Computed values

We ran MACE-MPA-0 (machine-learned potential) on orthorhombic Nb3Cr2Mo3 (Immm) (remark: without LO-TO splitting) and found that its top zone-centre optical mode is 275 cm^-1.